Calculated properties

We ran rev-vdW-DF2//r2SCAN+rVV10 on the etch step (*Si)2(*SiF)SnF + HF(g) → (*Si)2SnF2 + *SiHF (HF breaking the Sn-Si dimer bond; Sn in place of the reacting Si atom) on Si(100)-(2×1), with one F on each dimer atom (1.18 nm² cell) (remark: not checked against measurements) and found that its energy of adsorption before reaction (negative = favourable) is -0.60 eV.
When the reaction N-H* + Ta(NtBu)(NMe2)3 → N-Ta(NtBu)(NMe2)2* + HNMe2 (first ligand exchange) on β-Si3N4(0001) (NH2: 6.0/nm², NH: 6.0/nm²) (cell area 1.50 nm²) is calculated with r2SCAN+rVV10 (remark: not checked against measurements), the pre-reaction adsorption energy (negative = energetically favorable) is -0.92 eV, the E_rxn (non-interacting reactants to non-interacting products) is -0.67 eV, the energy of the adsorbed products relative to the separated reactants, prior to desorption is -0.82 eV and the desorption energy of the gas-phase product is 0.16 eV.
When the etch step (*O)2SiF2 + ClF3(g) → (*O)SiF3 + *OClF2 (ClF3 breaking the Si-O back bond) on α-quartz SiO2(0001) with 9.7 geminal silanols per nm² (1.44 nm² cell) is calculated with HSE06-D3(BJ)//r2SCAN+rVV10 with a ωB97M-V cluster correction (remark: not checked against measurements), the energy of adsorption before reaction (negative = favourable) is -0.46 eV and the energy of the product state with respect to the non-interacting reactants is 0.70 eV.
When the reaction H2Se(g) → SeH* + H* (dissociative adsorption; SeH goes to the Ge adatom and H to the Ge rest atom) at an adatom and the nearest rest atom (bare Ge and bare Ge) on adatom-reconstructed clean Ge(111)-2×2 (1.66 nm² supercell) is calculated with RPBE//r2SCAN+rVV10 (remark: not checked against measurements), the ΔE_ads before reaction (negative if bound) is 0.09 eV and the overall reaction energy, from the separated reactants to the product is -0.86 eV.
When the etch step (*Ge)(*Si)GeF2 + HF(g) → (*Ge)GeF3 + *SiH (HF breaking the Ge-Si back bond; once the site has reacted with 1 HF) on Si0.5Ge0.5(100)-(2×1):H (one H per dimer atom) (the Ge atom with initial neighbours F 1.75 Å, F 1.77 Å, Si 2.39 Å, Ge 2.43 Å, cleaving its 2.39 Å bond, 1.22 nm² slab cell) is calculated with HSE06-D3(BJ)//r2SCAN+rVV10 with a CCSD(T) cluster correction (remark: not checked against measurements; one random arrangement of the alloy), the energy of adsorption before reaction (negative = favourable) is -0.35 eV and the energy of the product state with respect to the non-interacting reactants is -0.19 eV.
We ran r2SCAN+rVV10 on the reaction Bi(CH3)3(g) → Bi(CH3)2* + CH3* (dissociative adsorption; Bi(CH3)2 goes to the As atom and CH3 to the Ga atom) at two bonded surface atoms (bare Ga and bare As) on bare GaAs(110) (1.35 nm² supercell) (remark: not checked against measurements) and found that its ΔE_ads before reaction (negative if bound) is -0.91 eV and its overall reaction energy, from the separated reactants to the product is -1.60 eV.
We ran rev-vdW-DF2//r2SCAN+rVV10 on the reaction O-Si(OEt)3* + H2O → O-Si(OH)(OEt)2* + EtOH (co-reactant's ligand exchange; following O-H* + Si(OEt)4 → O-Si(OEt)3* + EtOH; the grafted Si is bonded to one O of the surface) on hydroxylated α-Al2O3(0001), with 15.3 bridging OH per nm² (1.37 nm² cell) (remark: not checked against measurements) and found that its pre-reaction adsorption energy (negative = energetically favorable) is -0.59 eV, its E_rxn (non-interacting reactants to non-interacting products) is 0.07 eV, its energy of the adsorbed products relative to the separated reactants, prior to desorption is -0.48 eV and its desorption energy of the gas-phase product is 0.55 eV.
When the reaction O-ZnCl* + H2O → O-Zn(OH)* + HCl (co-reactant's ligand exchange; following O-H* + ZnCl2 → O-ZnCl* + HCl; the grafted Zn is bonded to one O and two OH of the surface) on hydroxylated (010) surface of β-Ga2O3 with terminal and bridging OH densities of 5.8 and 5.8 nm⁻², respectively (1.37 nm² supercell) is calculated with ωB97M-V//r2SCAN+rVV10 (remark: not checked against measurements; the reference surface relaxed to a lower form), the ΔE_ads before reaction (negative if bound) is -0.81 eV, the reaction energy with both reactants and products at infinite separation is 0.93 eV, the overall reaction energy at the best site found, separated reactants to separated products is 0.79 eV, the ΔE_rxn from the separated reactants to the adsorbed products, prior to desorption is 0.77 eV and the desorption energy of the gaseous product is 0.16 eV.
When the etch step *Ti + *OH + HI(g) → *Ti-I + H2O(g) (HI turning OH into H2O) on hydroxylated anatase TiO2(001), with 4.7 terminal OH per nm² (1.28 nm² cell) is calculated with r2SCAN+rVV10 (remark: not checked against measurements), the adsorption energy of the reactant in the initial state, negative when bound is -0.38 eV, the energy of the separated products relative to the separated reactants is 1.00 eV, the lowest reaction energy found among the sites, separated reactants to separated products is 0.05 eV and the ΔE_rxn (separated reactants → adsorbed products, before desorption) is -0.76 eV.
When the ligand transfer O* + NbCl5 → O-NbCl4* + Cl*, which hands Cl to a top Mg atom (originally bonded to 5 O) on clean MgO(100) (1.41 nm² supercell) is calculated with rev-vdW-DF2//r2SCAN+rVV10 (remark: not checked against measurements), the adsorption energy of the reactant in the initial state, negative when bound is -2.29 eV.
When the ligand transfer F* + SiCl(CH3)3 → Cl* + SiF(CH3)3, which hands Cl to a top Ga atom (originally bonded to 5 F) on GaF3(01-12) slab at its fivefold-coordinated site (2.01 nm² supercell) is calculated with rev-vdW-DF2//r2SCAN+rVV10 (remark: not checked against measurements), the adsorption energy of the reactant in the initial state, negative when bound is -1.05 eV and the ΔE_rxn (separated reactants → adsorbed products, before desorption) is -1.25 eV.
We ran RPBE//r2SCAN+rVV10 on the ligand transfer F* + AlCl2(CH3) → Cl* + AlFCl(CH3), which hands Cl to a top Sn atom (originally bonded to 5 O and 1 F) on fluorinated rutile SnO2(110) slab with 9.3 surface F per nm² (1.29 nm² supercell) (remark: not checked against measurements; sensitive to the slab's thickness) and found that its adsorption energy of the reactant in the initial state, negative when bound is -0.13 eV, its ΔE_rxn (separated reactants → adsorbed products, before desorption) is -0.32 eV and its ΔE_rxn (separated reactants → separated products, lowest-energy surface configuration found) is -0.31 eV.
When the etch step *Y + *OH + HCl(g) → *Y-Cl + H2O(g) (HCl turning OH into H2O; once the site has reacted with 1 HCl) on bare bixbyite Y2O3(111) slab (cell area 1.94 nm²) is calculated with RPBE//r2SCAN+rVV10 (remark: not checked against measurements), the energy of adsorption before reaction (negative = favourable) is -0.05 eV, the E_rxn (non-interacting products minus non-interacting reactants) is -0.27 eV, the ΔE (separated reactants → adsorbed products) is -0.41 eV and the desorption energy of the gas-phase product is 0.15 eV.
When the etch step Cl2(g) → Cl (on 1 Hf and 1 O) + Cl (on 1 Hf), with the surface's Hf-O parted (Cl2 breaking its Cl-Cl bond) on clean (-111) facet of m-HfO2 (1.31 nm² supercell) is calculated with r2SCAN+rVV10 (remark: not checked against measurements), the adsorption energy of the reactant in the initial state, negative when bound is -0.76 eV and the reaction energy ΔE_r from the isolated reactants to the product is -1.04 eV.
When the reaction Zn(C2H5)2(g) + NH2* → NH(ZnC2H5)* + C2H6(g) (exchange with a surface group; the two bonds swap partners) at a surface Ga atom on otherwise H-covered GaN(0001) (H on three top atoms in four, a neighbouring Ga bears H, 1.05 nm² cell) is calculated with r2SCAN+rVV10 (remark: not checked against measurements; the surface rearranged as it relaxed), the ΔE_ads before reaction (negative if bound) is -0.79 eV, the reaction energy with both reactants and products at infinite separation is -0.72 eV, the ΔE_rxn from the separated reactants to the adsorbed products, prior to desorption is -1.25 eV and the desorption energy of the gaseous product is 0.53 eV.
When the reaction HfCl4 → HfCl3* + Cl* (dissociative adsorption) on clean Ta(110) (1.23 nm² supercell) is calculated with r2SCAN+rVV10 (remark: not checked against measurements), the ΔE_ads before reaction (negative if bound) is -3.18 eV and the overall reaction energy, from the separated reactants to the product is -3.66 eV.